[MACE-MPA-0 (machine-learned potential)] LaYCu₂O₄ in P-3m1: C44 = 20.37 GPa, polycrystalline Poisson's ratio ν (Hill average) = 0.355
[HSE06] Ta₄Ru₅Zn(110) surface in P4/mmm, film 6.7 angstroms in thickness (remark: doubtful: it includes the strain energy of another functional's geometry): surface energy per unit area = 2.41 J/m^2
[r2SCAN+rVV10] CoTe in P4/nmm, two-dimensional (2D) nanosheet, 3-layer stack: mean nearest-neighbour distance = 2.454 Å, thickness t measured between outermost atomic centres = 15.32 Å, mean interlayer distance = 6.049 Å
[PBEsol] FeCoPd2P2 in P-4m2, Li substituting for Pd, 1 in 8: substitutional energy = -0.34 eV